Computed values

The (010) face of Ba3WO6 (tribarium tungstate) (C2/m) (slab thickness = 6.1 Å) was studied in HSE06, where its calculated Eg^dir equals 3.578 eV.
Within r2SCAN, rhenium replacing niobium (Re(Nb)) in 1T-niobium diselenide (P-3m1) (1 in every 9 substituted) (remark: doubtful: it includes the strain energy of another functional's geometry) is found to have a ΔE_sub of 1.6 eV.
Within PBEsol, a (11-20) surface slab of MgCu2Se2 (ca. 8 Å thick, in the ordered crystal's own setting, outermost Se sites occupied by S) is found to have an ionisation energy of 4.8 eV.
Within PBEsol, MnNi3Te3Se (R3m) is found to have a density of electronic states g(E) within roughly 0.4 eV on either side of the Fermi level of 0.686 states/eV per atom.
Within optB88-vdW, rhenium replacing titanium (Re(Ti)) in NiAs-type titanium monoselenide (1 in every 18 substituted) (remark: doubtful: it includes the strain energy of another functional's geometry) is found to have a ΔE_sub of 3.6 eV.
Sb substituting for Nb in a sheet of NbSn3S8 (1 in 4) was studied in PET-OMAD-S (machine-learned potential), where its ΔE_sub equals 1.9 eV.
Within r2SCAN, Ga2ScAl3N4P2 (Cm) is found to have a density of 3.690 g/cm3, a mean nearest-neighbour distance of 2.003 angstrom, a lattice parameter along the a axis of 17.69 angstrom, a lattice parameter b of 3.465 angstrom, a unit cell dimension c of 5.628 angstrom and a conventional-cell β of 91.09 °.
Within LDA, a 2D slab of PbO (lead(II) oxide) (P63mc) (4 ML) (remark: doubtful) is found to have an ionisation energy of 4.3 eV.
Within HSE12, the (100) face of Al6AsSb5 (C2) (slab thickness = 19.3 Å) is found to have a calculated Eg^dir of 1.434 eV.
CaNi2In2 (P-1) was studied in PET-OMat-S (machine-learned potential), where its compression modulus equals 65 GPa.
Within LDA, the (010) face of BaSiTe3 (P-1) (slab thickness = 7.7 Å) is found to have an ionisation energy of 5.3 eV.
Chlorine replacing phosphorus (Cl(P)) in skutterudite YRu4P12 (1 in every 24 substituted) was studied in BEEF-vdW, where its density of electronic states g(E) within roughly 0.4 eV on either side of the Fermi level equals 0.123 states/eV per atom.